compound & symmetry & functional & result \\
\hline
(102)-oriented AgCu$_{2}$SbSe$_{4}$ surface & I$\bar{4}$2m & r2SCAN & E$_{surf}$ 0.30 J m-2 \\
YCu$_{2}$ScS$_{4}$ & P2/m & an optimally tuned hybrid (PBE-based) & optimally tuned α$_{SR}$ 28.2 %; spatial spread of the Wannier orbital on which the hybrid functional is tuned 2.16 Å² \\
Ti$_{3}$B$_{8}$O$_{6}$N$_{8}$ & P$\bar{3}$ & r2SCAN & mean atomic volume 10.2 Å3/atom \\
K$_{2}$TaVN$_{4}$ & Pbca & the study of doping limits (r2SCAN, against HSE06's band edges) & n-type Fermi-level limit below E$_{C}$ -0.76 eV \\
LiCu$_{3}$Sn$_{2}$O$_{6}$ & C2/m & r2SCAN & crystal density 5.91 g/cm³; energy above the convex hull of competing phases 16 meV/atom; atomisation energy per atom 4.46 eV atom⁻¹ \\
(101)-oriented HfMoSi surface & Pnma & r2SCAN & E$_{surf}$ 2.51 J m-2 \\
Mg$_{2}$RuO$_{4}$ & P4$_{1}$22 & r2SCAN & total magnetic moment per atom 0.00 μ_B/atom \\
Cs4Cd6S9 & P1 & G₀W₀@r2SCAN (with r2SCAN's spin-orbit coupling added) & minimum vertical band gap from one-shot GW with spin-orbit coupling 3.39 eV; calculated ΔE$_{g}$ (direct minus fundamental, SOC-corrected G0W0) 0.02 eV \\